Calculated properties

According to r2SCAN meta-GGA, Ti16Ni47 (C2/m) (no spin) has a D_calc of 8.07 g cm⁻³, a cohesive energy Ec of 5.10 eV per atom and a density of states at the Fermi energy of 0.169 per eV per atom.

According to rev-vdW-DF2, NaYS4 (P4/nbm) has a ΔEf of -1.3 eV per atom.

At the HSE06 hybrid DFT level, GeOs (P2_13) shows a calculated smallest valence-to-conduction band separation at the same k-point of 0.99 eV and a calculated band-gap energy (incl. SOC) of 0.53 eV.

According to r2SCAN meta-GGA, a neutral missing Fe atom (V_Fe) in Al2FeNi (Fm-3m) (Fe-rich growth conditions) has an E_form of 0.0 eV.